r²SCAN with HSE06 band edges run on MgCdSi2As4 (No. 82), aluminum on the magnesium site, at the chemical potential limit most favorable to the defect finished: formation energy ΔEf with the Fermi level at the center of the bandgap = 0.59 eV
r²SCAN with HSE06 band edges run on calcium gallate (No. 14), lanthanum on the calcium site, Wyckoff 4e, fractional coordinates (-0.0, 0.21, 0.13), defect formation energy minimized over allowed chemical potentials finished: formation energy ΔEf with the Fermi level at the center of the bandgap = -0.99 eV